Simulation summary

Crystal; Theory; Remark; Result
I-42d AgInS2(101) on I-42d MgGeP2(101); HSE; this method missed its lab check; "valence band discontinuity ΔE_v (positive if higher in AgInS2) 0.04 eV; conduction band discontinuity ΔE_c (positive if higher in AgInS2) -0.58 eV"
zinc-blende BeTe(110)/cubic CeO2(110) stack; r²SCAN+rVV10 with HSE06 band edges; -; "valence band discontinuity ΔE_v (positive if higher in BeTe) 2.70 eV; conduction band discontinuity ΔE_c (positive if higher in BeTe) 1.60 eV"
cubic CoAl2O4(110)/orthorhombic LaGaO3(100) stack; r²SCAN+rVV10 with HSE06 band edges; -; "valence band discontinuity ΔE_v (positive if higher in CoAl2O4) 1.68 eV; conduction band discontinuity ΔE_c (positive if higher in CoAl2O4) 1.27 eV"
monoclinic Y2GeO5(20-1)/trigonal HfSe2(0001) stack; r²SCAN+rVV10 with HSE06 band edges; -; "valence band discontinuity ΔE_v (positive if higher in Y2GeO5) -2.67 eV; conduction band discontinuity ΔE_c (positive if higher in Y2GeO5) 2.19 eV"
I41/amd ZrSiO4(110) on Cmcm TlI(010); r²SCAN+rVV10 with HSE06 band edges; -; valence band discontinuity ΔE_v (positive if higher in ZrSiO4) -3.47 eV
rhombohedral Ba2NF(10-14)/orthorhombic Ag2SO4(011) stack; r²SCAN+rVV10 with HSE06 band edges; -; "valence band discontinuity ΔE_v (positive if higher in Ba2NF) 0.97 eV; conduction band discontinuity ΔE_c (positive if higher in Ba2NF) -0.35 eV"
rhombohedral MoS2(0001)/rhombohedral RbPrSe2(0001) stack; r²SCAN+rVV10 with HSE06 band edges; 4f levels left out; "valence band discontinuity ΔE_v (positive if higher in MoS2) -0.65 eV; conduction band discontinuity ΔE_c (positive if higher in MoS2) -1.76 eV"
cubic CdTe(110)/orthorhombic PtO2(110) stack; r²SCAN+rVV10 with HSE06 band edges; -; "valence band discontinuity ΔE_v (positive if higher in CdTe) 0.83 eV; conduction band discontinuity ΔE_c (positive if higher in CdTe) 0.01 eV"
Fm-3m GeTe(100) on F-43m GaP(110); r²SCAN+rVV10 with HSE06 band edges; -; "valence band discontinuity ΔE_v (positive if higher in GeTe) 1.06 eV; conduction band discontinuity ΔE_c (positive if higher in GeTe) -0.87 eV"
hexagonal CuI(11-20)/tetragonal SrO2(001) stack; r²SCAN+rVV10 with HSE06 band edges; -; "valence band discontinuity ΔE_v (positive if higher in CuI) 0.63 eV; conduction band discontinuity ΔE_c (positive if higher in CuI) -1.48 eV"
rhombohedral SnSb2Te4(0001)/α-Cr2O3(0001) stack; r²SCAN+rVV10 with HSE06 band edges; -; "valence band discontinuity ΔE_v (positive if higher in SnSb2Te4) 1.59 eV; conduction band discontinuity ΔE_c (positive if higher in SnSb2Te4) -2.74 eV"
F-43m GaP(100) on P-4m2 Ga2AsP(001) [zincblende (100)], fit 4; HSE; not checked against measurements; "valence band discontinuity ΔE_v (positive if higher in GaP) -0.32 eV; conduction band discontinuity ΔE_c (positive if higher in GaP) 0.13 eV"
cubic GeTe(100)/hexagonal BeO(10-10) stack; r²SCAN+rVV10 with HSE06 band edges; -; "valence band discontinuity ΔE_v (positive if higher in GeTe) 4.13 eV; conduction band discontinuity ΔE_c (positive if higher in GeTe) -5.19 eV"
rhombohedral CaCO3(0001)/rhombohedral YOF(0001) stack; r²SCAN+rVV10 with HSE06 band edges; -; "valence band discontinuity ΔE_v (positive if higher in CaCO3) 0.44 eV; conduction band discontinuity ΔE_c (positive if higher in CaCO3) 0.92 eV"
tetragonal Ga2AsP(100) [zincblende (110)]/cubic Si(110) stack; HSE; not checked against measurements; "valence band discontinuity ΔE_v (positive if higher in Ga2AsP) -0.08 eV; conduction band discontinuity ΔE_c (positive if higher in Ga2AsP) 0.55 eV"
tetragonal AgGaSe2(110)/tetragonal CdGeAs2(110) stack, fit 3; r²SCAN+rVV10; this method missed its lab check; "valence band discontinuity ΔE_v (positive if higher in AgGaSe2) -0.52 eV; conduction band discontinuity ΔE_c (positive if higher in AgGaSe2) 0.18 eV"
P4/nmm WO3(001) on I-42d ZnGeP2(100); r²SCAN+rVV10 with HSE06 band edges; -; "valence band discontinuity ΔE_v (positive if higher in WO3) -1.02 eV; conduction band discontinuity ΔE_c (positive if higher in WO3) -1.23 eV"
Pnma YF3(010) on I-42d ZnSnSb2(110); r²SCAN+rVV10 with HSE06 band edges; -; "valence band discontinuity ΔE_v (positive if higher in YF3) -6.19 eV; conduction band discontinuity ΔE_c (positive if higher in YF3) 3.76 eV"
tetragonal InGaP2(112) [zincblende (110)]/cubic SiGe(110) stack, fit 2; r²SCAN+rVV10 with HSE06 band edges; not checked against measurements; "valence band discontinuity ΔE_v (positive if higher in InGaP2) -0.67 eV; conduction band discontinuity ΔE_c (positive if higher in InGaP2) 0.11 eV"
hexagonal Si3N4(0001)/trigonal SnSe2(0001) stack; r²SCAN+rVV10 with HSE06 band edges; -; "valence band discontinuity ΔE_v (positive if higher in Si3N4) -0.34 eV; conduction band discontinuity ΔE_c (positive if higher in Si3N4) 4.18 eV"
cubic CdS(110)/cubic AlAs(110) stack; HSE; -; valence band discontinuity ΔE_v (positive if higher in CdS) -1.09 eV
cubic C(110)/chalcopyrite CuInTe2(110) stack; r²SCAN+rVV10 with HSE06 band edges; -; "valence band discontinuity ΔE_v (positive if higher in C) -1.01 eV; conduction band discontinuity ΔE_c (positive if higher in C) 3.46 eV"
P-3m1 CaZn2As2(0001) on Fd-3m C(110); r²SCAN+rVV10 with HSE06 band edges; -; "valence band discontinuity ΔE_v (positive if higher in CaZn2As2) 1.07 eV; conduction band discontinuity ΔE_c (positive if higher in CaZn2As2) -3.02 eV"
orthorhombic Ag3PS4(100)/half-Heusler ThNiSn(100) stack; r²SCAN+rVV10 with HSE06 band edges; -; "valence band discontinuity ΔE_v (positive if higher in Ag3PS4) -1.06 eV; conduction band discontinuity ΔE_c (positive if higher in Ag3PS4) 1.01 eV"
thortveitite-type Lu2Si2O7(010)/tetragonal MgF2(110) stack; r²SCAN+rVV10 with HSE06 band edges; -; "valence band discontinuity ΔE_v (positive if higher in Lu2Si2O7) 3.87 eV; conduction band discontinuity ΔE_c (positive if higher in Lu2Si2O7) 0.97 eV"
P42/mnm Bi2MgO6(100) on R-3m MgCN2(01-12); r²SCAN+rVV10 with HSE06 band edges; -; "valence band discontinuity ΔE_v (positive if higher in Bi2MgO6) -1.10 eV; conduction band discontinuity ΔE_c (positive if higher in Bi2MgO6) -5.05 eV"
orthorhombic GeS(001)/rhombohedral GaF3(01-12) stack; r²SCAN+rVV10 with HSE06 band edges; -; "valence band discontinuity ΔE_v (positive if higher in GeS) 6.62 eV; conduction band discontinuity ΔE_c (positive if higher in GeS) 0.54 eV"
tetragonal AgGaSe2(110)/tetragonal AlInP2(100) [zincblende (110)] stack, fit 2; HSE; this method missed its lab check; "valence band discontinuity ΔE_v (positive if higher in AgGaSe2) 0.03 eV; conduction band discontinuity ΔE_c (positive if higher in AgGaSe2) -0.76 eV"
monoclinic TiS3(001)/HfO2(001) [Pbca] stack; r²SCAN+rVV10 with HSE06 band edges; -; "valence band discontinuity ΔE_v (positive if higher in TiS3) 3.00 eV; conduction band discontinuity ΔE_c (positive if higher in TiS3) -1.92 eV"
hexagonal MoSe2(0001)/rhombohedral La2GeI2(0001) stack; r²SCAN+rVV10 with HSE06 band edges; -; "valence band discontinuity ΔE_v (positive if higher in MoSe2) -0.33 eV; conduction band discontinuity ΔE_c (positive if higher in MoSe2) 0.43 eV"
P-3m1 SrMg2Bi2(10-11) on I-42d SiO2(101); r²SCAN+rVV10 with HSE06 band edges; -; "valence band discontinuity ΔE_v (positive if higher in SrMg2Bi2) 5.99 eV; conduction band discontinuity ΔE_c (positive if higher in SrMg2Bi2) -1.27 eV"
I4/mmm Sr4P2O(001) on I41/a BaWO4(001); r²SCAN+rVV10 with HSE06 band edges; -; "valence band discontinuity ΔE_v (positive if higher in Sr4P2O) 4.02 eV; conduction band discontinuity ΔE_c (positive if higher in Sr4P2O) -0.29 eV"